| crystal | symmetry | system | method | remark | result |
|---|---|---|---|---|---|
| amorphous In-Ga-Zn oxide (In:Ga:Zn = 1:4:1) | - | Zn atom (bonded to 4 O; 3.48 Å from the defect) at interstitial H (charge -1; as a hydroxyl; nearest metals Ga at 2.4 Å, In at 2.7 Å, Ga at 3.0 Å, Ga at 3.3 Å and Ga at 3.4 Å) | r²SCAN | not checked against measurements; a learned potential made the glass; metals trap two of the electrons, and in HSE06 such forms are almost never as stable as charge +1; includes a lasting rearrangement of the glass; without the cell's charged background, about 0.2 eV higher per unit of positive charge; with the core hole its sign may differ | initial-state ΔBE(Zn 1s) vs. the Zn mean in the defect-free film 0.33 eV; change in the atom's initial-state Zn 1s binding energy on introducing the defect 0.84 eV |
| vacancy on an As site with N incorporated, near the interface of Al2O3 on GaAs(001) with As termination | - | d = 0.7 Å into GaAs, interface 1: upper As-term. GaAs(001)/Al2O3 | HISS | one site in one model; includes a wider rearrangement of the stack; the defect moves or rebonds away from this site; not checked against measurements | defect passivation energy with a reservoir of N2 molecules and a mid-gap Fermi level in GaAs (negative for an exothermic reaction) -1.62 eV; ΔE_r of passivation by NH3 releasing 3/2 H2 (ΔE_r < 0 exothermic), E_F = midgap of GaAs -0.40 eV |
| monoclinic HfO2, space group P21/c, with Ba on 3.12% and W on 3.12% of cation sites | - | zero stress, one Hf30BaWO64 special quasirandom structure (SQS) | HSE06 on r2SCAN+rVV10 geometries | not checked against measurements | energy relative to the polar orthorhombic Pca2_1 phase -51.9 meV per formula unit |
| polar o-Hf0.75Zr0.25O2 with 3.12% of the cations replaced by Ti | - | no applied stress, Hf23Zr8TiO64 quasirandom supercell (one configuration), homogeneous reversal via polar-spacer layer interchange | r2SCAN+rVV10 | - | mean anion–cation relative displacement 0.571 Å; anion effective charge Z_eff averaged over its displacement -1.96 e |
| AlSc | Pm-3m, cubic | W at the Al position, Δμ_i ≤ 0 and vacancy E_f ≥ 0 as the only bounds on the rich limits, no limits from other compounds | RPBE on r2SCAN geometries | not checked against measurements | defect formation energy of dissolved W, Sc-rich chemical potentials, bulk W reference -0.31 eV; defect formation energy of dissolved W, Al-rich chemical potentials, bulk W reference 0.55 eV |
| Mo(110) (clean) | - | band of the C-C stretch of CH3 bonded to C (mixed with the bend of CH bonded to two C and O; rock of CH3 bonded to C; the higher in wavenumber of 2 such; one mode per cell) at the reacting site after the step AlMe2(OiPr) → AlMe(OiPr)* + Me*, 1.1 nm² supercell | r2SCAN+rVV10 | the product may have lower forms | d_avg of the bonds involved in the stretching mode 1.510 Å; longitudinal Cartesian force constant between the bonded atoms 19.0 eV/Å²; relative contribution of the named vibration to the band 44 % |
| Ge–O bond cleavage in Ge(OGeH3)2(OH)-OGeH3 (a cluster model of GeO2) by F⁻ in aqueous solution | - | 1 M etchant, 3 more waters treated explicitly, associative channel | r2SCAN-D4/SMD//B3LYP-D4 | this method missed its lab check | free energy of the pre-reaction complex with respect to the isolated reactants at 25 °C 15.9 kJ/mol; ΔG‡(TS1) vs. separated reactants (Ge–F formation, 25 °C) 27.8 kJ/mol; relative free energy ΔG of the adduct IM1 at 25 °C (separated reactants taken as zero) 8.6 kJ/mol; ΔG(separated reactants → TS2) at 25 °C with 2 H transfers in TS2 55.3 kJ/mol; ΔG(IM2) relative to isolated reactants (adduct, T = 25 °C) 62.7 kJ/mol; Gibbs free energy of the third intermediate (adduct) relative to the separated reactants at 25 °C 62.9 kJ/mol |
| substitutional V on the Ti site in amorphous Ru50Ti50 | - | mean value over the sites sampled | PBEsol on r2SCAN geometries | not checked against measurements; a learned potential made the glass; only 1 site gave a value | substitutional energy with respect to bulk vanadium and bulk titanium 0.50 eV |
| interstitial Zn in amorphous W50Si20N30 | - | largest interstitial voids as initial sites, relaxed, arithmetic mean over sites | r²SCAN | this method missed its lab check; a learned potential made the glass; other atoms move most in some hops; some hops end in hardly any well; the glass settled further at some sites; single hops understate the barrier to diffusion | migration barrier of the lowest-energy single hop, relative to its starting site 1.51 eV; E_sol at the TS of the minimum-barrier hop (vs. bulk Zn) 2.23 eV |
| bare Pt(111) | - | reaction Pt(MeCp)Me3 → C9H15Pt* + H* (dissociative adsorption), 1.07 nm² cell | RPBE//r2SCAN+rVV10 | r2SCAN+rVV10 missed its lab check on barriers; its electronic state is in doubt | E_TS relative to separated reactants 1.34 eV; energy barrier of the reverse step 0.79 eV |
| (Y, W) co-doped rutile TiO2 with 2 Y and 1 W on Ti sites in 16 formula units | - | space group P1, lowest-energy configuration sampled, fully relaxed at zero pressure, a ≤ b in the parent rutile frame | GGA-PBEsol | the same calculation in PBEsol on the r2SCAN+rVV10 structure missed its lab check; the rutile cell can't hold a distortion that may lower it | optical dielectric constant ε_opt (E ∥ a) 6.64; b-axis optical permittivity 6.63; ε_∞ along c 7.34 |
| near-interface Sb_Si in the Si4O5N2/Si(001) system | - | distance to interface 2 = 1.2 Å, in a-Si4O5N2, nearest neighbors 1 × N, 3 × O | HSE | one site in one model | net spin moment, q = +1 0.00 Bohr magnetons; d_min of the Sb atom (bond to O, q = +1) 1.931 Å; intrinsic atomic orbital (IAO) partial charge of Sb in charge state +1 1.16 e |
| clean GaN(10-10) | - | F atom (bonded to Mo, and to Ga of the surface; F-Mo 2.10 Å, F-surface Ga 1.95 Å) of intact adsorbed MoF6, surface coverage 1.01 nm⁻² | HSE06 ΔSCF on r2SCAN+rVV10 geometries | its lab check passed, but had no case like this | F 1s binding energy (referenced to the vacuum level of the adsorbate-free surface, calibrated to one measured line) 690.24 eV |
| cubic Y2O3 | Ia-3 | F on O's site next to Si on Y's site, charge +2, C1 symmetry, atom: the defect's F, with 3 Y and 2 O as neighbours | r²SCAN | - | highest single-atom vibrational wavenumber with all other atoms frozen 414 1/cm; second-highest vibrational wavenumber from the single-atom partial Hessian (all other atoms frozen) 294 1/cm; Einstein-oscillator wavenumber ν̃_E for one atom vibrating along its axis of smallest force constant in an otherwise rigid lattice 216 1/cm |
| In-Zn-O in the amorphous phase (In:Zn at. ratio 1:3) | - | O atom (bonded to 2 In and 2 Zn; 2.45 Å from the defect) at an O vacancy with one H 4.1 Å away (charge -1; as H on metal; the missing O was bonded to 1 In and 3 Zn; the metals nearest to the vacant site are In at 1.4 Å, Zn at 1.8 Å, Zn at 2.1 Å, Zn at 2.7 Å and Zn at 3.3 Å) | r²SCAN | such values missed their lab check; a learned potential made the glass; it may ionize in a larger cell; metals trap two of the electrons, and in HSE06 such forms are almost never as stable as charge +1; the sign means little, as η is near 1 | ¹⁷O quadrupolar coupling constant C_Q 1.58 MHz; quadrupolar asymmetry parameter η_Q 1 |
| BAs (boron arsenide) | F-43m, cubic | isotropic in-plane tensile strain, (100) orientation, out-of-plane lattice spacing optimized | RPBE | not checked against measurements | theoretical biaxial strength at the first true-stress peak 26.6 GPa; nominal equibiaxial strain at the stress maximum 24 % |
| reaction Rh(acac)(cod)(g) + 19 H2O(g) → Rh(s) + 8 CO2(g) + 5 CO(g) + 57/2 H2(g) | - | acac: acetylacetonate, cod: 1,5-cyclooctadiene | RPBE//rev-vdW-DF2 | this method missed its lab check, putting depositions too far uphill | ΔE_el for the reaction 14.08 eV; reaction Gibbs energy at 200 °C with all gaseous species at partial pressures of 1 bar -3.75 eV; reaction Gibbs energy at 300 °C with all gaseous species at partial pressures of 1 bar -6.32 eV; reaction Gibbs energy at 400 °C with all gaseous species at partial pressures of 1 bar -8.97 eV |
| monoclinic hafnium oxide | P21/c, monoclinic | W at the Hf position neighboring Al at the Hf position, charge 0, spin 1/2, about C1 symmetry, nucleus: Al with 6 O at 1.85 to 2.18 Å, part of the defect, 3.8 Å from the atom with the most spin | DD-PBE0 on HSE06 geometries | the isotropic part lacks core polarization | ²⁷Al isotropic hyperfine coupling constant 1.83 MHz; ²⁷Al anisotropic hyperfine constant b (A∥ = a + 2b) 0.47 MHz |
| In-vacancy defect near the interface between Al2O3 and In0.5Ga0.5As(110) | - | d = 2.6 Å from interface 2 into In0.5Ga0.5As, bottom (110) face of In0.5Ga0.5As facing Al2O3, 4-fold As coordination | TASK | one site in one model; a metastable level in HSE06; the defect moves or rebonds away from this site; includes a wider rearrangement of the stack; the same calculation in HSE06 missed its lab check | trap energy E_T − E_V for the +1/0 transition, with respect to the In0.5Ga0.5As valence band 0.78 eV |
| ZrSi2 (zirconium disilicide) | Cmcm, orthorhombic | vacancy-mediated Fe diffusion, on Zr's site, paired with a Zr vacancy, axes c < a < b | r²SCAN | not checked against measurements; activation energies built on it missed their lab check | migration barrier E_m (∥ [100]) 3.37 eV; in-plane (010) migration barrier, upper bound 3.49 eV; upper limit on the migration energy for diffusion in all three dimensions 5.13 eV; E_saddle,max (solute hops) − E_min (solute–vacancy pair) 1.99 eV |
| amorphous In2O3 capped with amorphous HfO2 | - | interstitial H (charge +1; 1.0 Å into the amorphous In2O3 from the interface; nearest its centre are H at 0.0 Å, O at 1.0 Å and O at 1.6 Å) in a stack | PBEsol on HSE06 geometries | atoms' shifts narrowly missed their lab check; one small model of the interface | initial-state In 3d binding energy shift due to the defect, for a single atom 2.8 Å from the defect centre 0.11 eV; initial-state Hf 4f binding energy shift due to the defect, for a single atom 3.0 Å from the defect centre 0.31 eV; defect-induced O 1s XPS binding energy shift in the initial-state approximation for the one atom of the lower-valued of 2 types located 3.1 Å from the center of the defect 0.13 eV; defect-induced O 1s XPS binding energy shift in the initial-state approximation for the one atom of the higher-valued of 2 types located 3.1 Å from the center of the defect 0.31 eV; initial-state O 1s binding energy shift due to the defect, for a single atom 3.2 Å from the defect centre 0.32 eV; defect-induced O 1s core-level binding energy shift (initial-state approximation, single atom at 3.3 Å from the defect centre, 3rd highest in value of 3 groups there) 0.12 eV |
| Pt adatom on Cu(110) | - | - | r2SCAN+rVV10 | - | adatom–surface-atom exchange energy -0.313 eV |
| HfZrO4 (HZO) | Pc, monoclinic | W at the Hf position neighboring Al at the Zr position, polar orthorhombic phase, Hf and Zr in alternate (001) planes, charge +2, spin 1/2, about C1 symmetry, nucleus: Al with 6 O at 1.92 to 1.99 Å, part of the defect, 1.93 Å from the atom with the most spin | DD-PBE0 on HSE06 geometries | the isotropic part lacks core polarization | ²⁷Al isotropic hyperfine coupling constant -26.6 MHz; ²⁷Al anisotropic hyperfine constant b (A∥ = a + 2b) 0.94 MHz |
| fluorinated anatase TiO2(101), with 5.2 terminal F and 5.2 bridging F per nm², after adsorbing 3.4 HF per nm² | - | removal of one surface atom as TiF4(g), surface unit cell of 1.16 nm² | r2SCAN+rVV10 | not checked against measurements; a rebuilt layer, which a real surface needn't reach; an upper bound | energy cost of removal at the easiest site found, with any ligands abstracted from the surface 3.13 eV |
| Hf(N(CH3)2)(NH2)Cp adsorbed on Hf/N-terminated HfN(100) | - | - | r2SCAN+rVV10//rev-vdW-DF2 | the same calculation in rev-vdW-DF2 missed its lab check | formation energy referenced to solid Hf and gas-phase CH4, NH3 and H2 3.38 eV |
| β-Si3N4(0001) with 6.0 NH2 and 6.0 NH per nm² | - | reaction Si-N-H* + AlCl3 → Si-N-AlCl2* + HCl (next cycle's ligand exchange; following N-H* + SiCl4 → N-SiCl3* + HCl and then N-SiCl3* + NH3 → N-SiCl2(NH2)* + HCl and then N-SiCl2(NH2)* + NH3 → N-SiCl(NH2)2* + HCl and then N-SiCl(NH2)2* + NH3 → N-Si(NH2)3* + HCl; the grafted Si is bonded to one NH of the surface), 1.50 nm² cell | transition-state theory on HSE06-D3(BJ)//r2SCAN+rVV10 | r2SCAN+rVV10 missed its lab check on barriers; the products lie above the transition state | log10 surface reaction rate constant (s⁻¹, from the adsorbed state, 100 °C) 2.4; log10 surface reaction rate constant (s⁻¹, from the adsorbed state, 200 °C) 4.4; log10 surface reaction rate constant (s⁻¹, from the adsorbed state, 300 °C) 5.8; log10 surface reaction rate constant (s⁻¹, from the adsorbed state, 400 °C) 6.7 |
| reactant complex of the gas-phase reaction Ru(C2H5)Cp(CO)2 + SiCl(OSiH3)3 → Ru(C2H5)Cl(CO)2 + Si(OSiH3)3(cyclo[CHCHCHCHCH]) | - | singlet; second reactant: a molecular model of a chloride; surface modeled: silica | PW6B95-D3(BJ)//ωB97X-D3(BJ) | not checked against measurements | ΔH(298 K) relative to separated reactants -29.5 kJ/mol |
| zinc blende AlN with Ca on 2.08% of the cation sites and O on 2.08% of the anion sites | - | stress-free, one quasi-random Al47CaN47O cell | DFT-LDA | not checked against measurements | relative energy (wurtzite phase = 0) 50.6 meV per formula unit |
| one N atom on free-standing graphene with a trivacancy | - | - | rev-vdW-DF2 on r2SCAN+rVV10 geometries | barely checked against measurements | adsorption energy E_ads at the most favourable site (referenced to the free atom, positive means bound) 8.35 eV; E(adsorbed) − E(sheet) − ½E(N2), deepest site -3.23 eV; energy relative to an adatom on the pristine sheet, at its deepest site -7.56 eV |
| a shorted capacitor of wurtzite Al0.67Sc0.33N (0001) between Pt(111) electrodes | - | 8 cation planes thick, ordered alloy with zigzag chains of the rarer cation, fcc Pt strained to fit the film, abrupt single-domain model, polarized from bottom to top, with one N vacancy in the layer of cation plane 2 from the bottom, one per 55 Å², neutral cell | r2SCAN+rVV10 | not checked against measurements | E_f(vacancy) (vs. N2 at 0 K, uncorrected) 3.66 eV; net electrons gained by the bottom electrode's host atoms from the defect (QTAIM) 0.32; electrons transferred from defect to top-electrode atoms (Bader) 0.01 |
| Ru(0001) (clean) | - | band of the antisymmetric Ru-O stretch of O bonded to two Ru (one mode per cell) at the reacting site after the step RuO4 → RuO3* + O*, 1.0 nm² supercell | GGA-PBEsol | such values missed their lab check in r2SCAN+rVV10; the product may have lower forms | harmonic frequency 488 1/cm |
| reaction Al(CH3)2Cl* + ZrBr4* → Al(CH3)2BrCl* + ZrBr3* on D0₂₃-structured ZrAl3(110) with Al termination | - | - | r2SCAN+rVV10//rev-vdW-DF2 | this method puts whole depositions too far uphill | reaction energy with each species adsorbed separately 0.98 eV |